Calculated properties

DFT-HSE06 predicts that monoclinic Cd5ZnSe6 (C2) has a mixing energy relative to ZnSe and CdSe in the P6222 structure of 6.402 meV per atom.
TM predicts that cubic InRh2Zn (Fm-3m) (on the lattice of LiRh2In) has a theoretical VBM–CBM gap of 0.00 eV.
DFT-HSE06 predicts that hcp aluminum (+2.4% shear strain between [1-100] and [0001]) has a theoretical VBM–CBM gap of 0.00 eV. Measurements on unstrained Al (Fm-3m) find a band gap of 0 eV (a metal, no gap).
EAM (force field) gives tetragonal AuTi3 (P4/mmm) (+2% biaxial strain in the (001) plane, other dimensions held) (remark: doubtful: it relaxed to a cell whose proportions differ from the given one's by over 8%) an energy difference ΔE with respect to the unstrained lattice of 9.286 meV per atom and a mean biaxial stress (tension positive) of 3.941 GPa.
r2SCAN+D3(BJ) gives tetragonal BiScSr2O6 (I4/m) (remark: without LO-TO splitting) a highest Γ-point phonon frequency of 733 1/cm.
PET-OMAD-S (machine-learned potential) predicts that Pb2MgSnS4 (P2/m) has an average volume per atom of 23.1 A^3/atom.
PET-OMAD-S (machine-learned potential) predicts that chalcopyrite beryllium silicon nitride (I-42d) has an incompressibility of 223 GPa.
DFT-HSE06 predicts that hexagonal Li5Mg (P-62m) has a lowest zone-centre optic mode frequency (negative when imaginary) of 125.0 1/cm.
DFT-PBEsol gives tetragonal Rh2V5Ta (P-4m2) a density of states N(E) averaged over approximately E_F ± 0.2 eV of 0.812 states/eV per atom, a G_VRH of 110.9 GPa, a VRH Young's modulus of 287.6 GPa, an elastic constant C11 of 440.5 GPa, an elastic constant C12 of 134.7 GPa and an elastic constant C13 of 133.6 GPa.
DFT-PBEsol predicts that rhombohedral AlCrCl6 (R-3) has a total magnetic moment per atom of 0.38 μ_B/atom.
AM05 gives GaSb (R-3m) (+2% uniaxial strain along [0001]) a density of states N(E) averaged over approximately E_F ± 0.2 eV of 0.054 states/eV per atom, an energy difference ΔE with respect to the unstrained lattice of 3.019 meV per atom and a uniaxial tensile stress (negative in compression) of 1.772 GPa.
PET-OMAD-S (machine-learned potential) gives tetragonal Ni2TaSi2 (I4/mmm) (remark: without LO-TO splitting) a highest Γ-point phonon frequency of 560 1/cm.
DFT-PBEsol gives tetragonal ZnMgGeSe4 (I-4) a hole eff. mass (directional harmonic avg.) of 0.327 m₀, a G_VRH of 20.30 GPa, a VRH Young's modulus of 51.57 GPa, an elastic constant C11 of 54.38 GPa, an elastic constant C12 of 29.91 GPa and an elastic constant C13 of 29.13 GPa.
DFT-r2SCAN predicts that BaTiP2S8 (P-3) has a theoretical VBM–CBM gap of 0.96 eV.
DFT-HSE06 gives tetragonal ZnPb4S3Se2 (I4mm) a conduction-band effective mass of 0.24 m₀.
r2SCAN+SOC predicts that GaAl3P2Bi2 (R3m) has an average volume per atom of 25.9 A^3/atom.
DFT-PBEsol gives monoclinic VWGe2Si2 (Cm) a lowest zone-centre optic mode frequency (negative when imaginary) of 162.5 1/cm, an electron-phonon coupling constant λ of 0.210 and an electronic mean free path ℓ at 300 K of 10.43 nm.
r2SCAN+D3(BJ) predicts that gray selenium (-3% biaxial strain in the (10-10) plane, other dimensions held) has an average nearest-neighbour interatomic distance of 2.377 Å, a shortest Se nearest-neighbour distance of 2.376 Å and a longest Se bond length in the first coordination shell of 2.380 Å.
DFT-PBEsol predicts that orthorhombic SiGe (Fmmm) (-0.5% biaxial strain in the (001) plane) has a theoretical VBM–CBM gap of 0.00 eV. Experiment gives Si0.5Ge0.5 (alloy, amorphous) an optical gap of 1.45 eV (film, hydrogenated a-Si,Ge:H, about 50 at.% Ge, glow discharge, Tauc plot).
DFT-HSE06 gives rhombohedral Rh2BaAs (R-3m) a theoretical VBM–CBM gap of 0.00 eV.
HSE03 predicts that trigonal InSiTe3 (P-31m) has a theoretical VBM–CBM gap of 0.89 eV.
r2SCAN-L gives rhombohedral SnZnPAs (R3m) an average volume per atom of 24.1 A^3/atom.
DFT-PBEsol predicts that orthorhombic V2TiWC4 (Pmm2) has a formation energy of -0.16 eV atom⁻¹.
DFT-PBEsol gives K3AgCl4 (Cmmm) an incompressibility of 17 GPa.
DFT-PBEsol predicts that tetragonal Ga4AsP2Sb (I-4) has a hole eff. mass (directional harmonic avg.) of 0.143 m₀, a G_VRH of 43.96 GPa, a VRH Young's modulus of 109.3 GPa, a maximum phonon frequency at Γ (simulation cell) of 356.6 1/cm, a mixing energy relative to Ga4P3Sb and Ga4As3Sb in the I-42m structure of -3.031 meV per atom and a Poisson's ratio (Voigt–Reuss–Hill average) of 0.243.
DFT-PBEsol gives Ga7N2P5 (R3m) an average volume per atom of 17.5 A^3/atom.
DFT-r2SCAN gives orthorhombic AlSc7N8 (Cmmm) (remark: doubtful) a conduction-band effective mass of 0.26 m₀.
DFT-PBEsol predicts that rhombohedral GaCu2Ba (R-3m) has a theoretical VBM–CBM gap of 0.00 eV.
PET-OMAD-S (machine-learned potential) predicts that Zr4AlC2As (P-6m2) has a lowest zone-centre optic mode frequency (negative when imaginary) of 85.88 1/cm.
DFT-r2SCAN gives rhombohedral AlGa5InP7 (R3m) (on the lattice of InGa5AlAs7) an average nearest-neighbour interatomic distance of 2.457 Å and a ⟨d⟩ from the P site to its 4 NNs of 2.483 Å.
DFT-PBEsol gives tetragonal Zn4MgSTe4 (I-4) a theoretical VBM–CBM gap of 1.45 eV.
LAK gives AlB2N3 (Imm2) (-1.5% uniaxial strain along [010]) a theoretical VBM–CBM gap of 4.19 eV.